Calculated properties

r²SCAN molecular dynamics predicts that one impact of a neutral 35 eV Ar atom on Br-terminated Si(100)-(2×1) (one Br per dimer atom) (incident along the normal, aimed at a point 0.1 Å from the highest Si atom, on a line that passes 0.77 Å from Br 2.1 Å above the top and 0.10 Å from Si at the top, slab at 0 K, depths below the host's highest atom, negative above it) (remark: one trajectory, not a mean) has a potential energy change at 1 fs of -0.01 eV, a potential energy change at 6 fs of 0.04 eV, a potential energy change at 11 fs of 0.73 eV, a potential energy change at 16.2 fs of 5.16 eV, a potential energy change at 22.2 fs of 18.44 eV and a potential energy change at 23.8 fs of 19.35 eV.
r²SCAN+rVV10 predicts that the reaction Si-H + HCl → Si-Cl + H2 of one molecule with one Si-H bond in hydrogenated amorphous SiC with 42 atomic percent hydrogen (simulated as Si40C44H60) (at one 1.49 Å bond picked for a low transition state and for a low product, with the attacked Si bonded to 1 H and 3 C, and the leaving H to 1 Si) (remark: barely checked against measurements; the glass is a bond-switching model; probably about 0.2 eV too low, to judge by coupled cluster on molecules) has a transition-state energy relative to the gas-phase molecule and pristine glass of 0.69 eV and a transition-state energy above the molecule's lowest state beside the bond of 0.64 eV.
HSE06 + transition-state theory with a kT/h prefactor predicts that a Ge dangling bond back-bonded to three Ge atoms near the GeO2/Ge(001) interface (1.5 Å into the Ge from interface 2, total charge 0, reaction: Ge-H → bare Ge + H in a nearby bond) (remark: one path at one site in one model; may include a change elsewhere in the stack; more than one step, with one saddle converged; not checked against measurements) has a log10(kf/s⁻¹) with zero-point energy correction at 125 °C of -9.1 and a log10(kf/s⁻¹) with zero-point energy correction at 400 °C of 0.1.
LDA on r²SCAN+rVV10 geometries predicts that a freestanding (101)-oriented tetragonal HfO2 (P42/nmc) thin film with a thickness of 6 cation layers (indexed on a 3.6 × 3.6 × 5.2 Å cell, bare, doped with 2 N for O and 1 O vacancy per 45 Å² cell, dopants in the outermost cation layer) (remark: not checked against measurements; the doped film is only metastable) has a dissolution energy of N from NH3 with formation of H2O of 2.675 eV per N and a Δ(E_vac,near − E_vac,far) on doping (faces near to and far from the dopants) of 0.24 eV.
harmonic transition-state theory on optB88-vdW//rev-vdW-DF2 gives CO2* → CO* + O* on Si-terminated tetragonal MoSi2(112) with 12.1 O/nm² preadsorbed (slab area 1.24 × 10⁻¹⁴ cm² per cell) (remark: the same calculation in rev-vdW-DF2 missed its lab check on clean surfaces' barriers; the surface itself rearranges; the layer has a lower arrangement that the search missed; the barrier may be too high, as the path starts above the reactants' lowest state; the layer rearranges into a higher form than its reference, and a lower one may exist; may include a further rebuilding of the surface) a log10(kf/s⁻¹) at 200 °C of 4.1, a log10(kf/s⁻¹) at 300 °C of 5.7 and a log10(kf/s⁻¹) at 400 °C of 6.8.
PBEsol on HSE06 geometries predicts that a defect pair of Fe at the Ga position and a vacant N site (Fe_Ga–Va_N) in gallium(III) nitride (charge 0, spin 2, about Cs symmetry, nucleus: Fe with 3 N at 1.99 to 2.03 Å, part of the defect and with the most spin) has a N↑ − N↓ in the atom's Voronoi cell of 3.435 electrons.
r²SCAN+rVV10 gives Mg-Zr co-doped wurtzite GaN with 4.17% Mg and 4.17% Zr on the cation sites (relaxed lattice parameters and positions (zero stress), one Ga44Mg2Zr2N48 SQS, no configurational averaging) a V/N_cation of 23.04 Å^3, a unit-cell c/a ratio of 1.620 and a mean internal coordinate u of 0.3780.
harmonic transition-state theory on rev-vdW-DF2 predicts that the NH2 + O → NH + OH reaction with all species adsorbed on Cu(111) (remark: this method missed its lab check on barriers) has a lg(kf/s⁻¹) at 200 °C, site-normalised, unit coverages of 6.7, a lg(kf/s⁻¹) at 300 °C, site-normalised, unit coverages of 7.8, a lg(kf/s⁻¹) at 400 °C, site-normalised, unit coverages of 8.5 and a log10 of the backward rate constant in site⁻¹ s⁻¹ at 300 °C and unit coverages of 6.0.
transition-state theory on optB88-vdW//r²SCAN+rVV10 gives pentanenitrile adsorbed on methyl-terminated amorphous SiO2 with residual OH (2.8 Si-CH3 and 1.4 OH per nm²), a model of SiOCH (1.45 nm² of surface per supercell) (remark: not checked against measurements; one patch of a glass that a learned potential made; the slab may have a lower form) an Arrhenius desorption activation energy of the intact molecule at 250 °C of 1.00 eV, a log10 k_des (k_des in s⁻¹) for desorption of the intact molecule at 150 °C of 5.6, a log10 k_des (k_des in s⁻¹) for desorption of the intact molecule at 250 °C of 7.9, a log10 k_des (k_des in s⁻¹) for desorption of the intact molecule at 350 °C of 9.5 and a log10 k_des (k_des in s⁻¹) for desorption of the intact molecule at 450 °C of 10.6.
ωB97M-V//ωB97X-D3(BJ) gives gaseous 1-C4H8 (name: 1-butene) a vertical ionization potential of 9.67 eV and an AIE of 9.29 eV.
DFT-LDA predicts that (La,Ce):HfO2, tetragonal P42/nmc, 12.5% La plus 6.25% Ce cation-site substitution with compensating vacancies on 3.12% of O sites (relaxed lattice parameters and positions (zero stress), one Hf26La4Ce2O62 SQS, no configurational averaging) (remark: not checked against measurements; the tetragonal cell is distorted, and is tetragonal only on average) has a shortest axis of the pseudocubic unit cell of 5.086 Å, an intermediate pseudocubic lattice parameter of 5.116 Å and a longest pseudocubic lattice parameter of 5.169 Å.
ωB97X-D3(BJ) predicts that gaseous IrMeCl⁺ (triplet, cation of: chloro(methyl)iridium) has a vibrational zero-point energy of 0.986 eV, a lowest harmonic vibrational wavenumber of 108 1/cm and a maximum harmonic wavenumber ν̃_max of 3200 1/cm.